| formula | space group | functional | result |
|---|---|---|---|
| Cs2Se2Cl | C2/m | r2SCAN+rVV10 | states at the Fermi level 0.018 per eV per atom |
| monoclinic Eu1 Gd2 Te4 | P2/m, no. 10 | r2SCAN+rVV10 | net magnetic moment 3.00 μB per atom |
| tetragonal Ir1 Mn1 O6 Sr2 | I4/m, no. 87 | r2SCAN+U | states at the Fermi level per eV per atom of its element (Sr 4d) 0.062; states at the Fermi level per eV per atom of its element (Mn 3d) 0.083; states at the Fermi level per eV per atom of its element (Ir 5d) 2.14; states at the Fermi level per eV per atom of its element (O 2p) 0.28 |
| orthorhombic H4 La1 N12 P6 | Aem2, no. 39 | DFT (r2SCAN) | electron mass (along b) 2.0 m_e; electron mass (along a) 3.8 m_e; electron mass (along c) 5.4 m_e |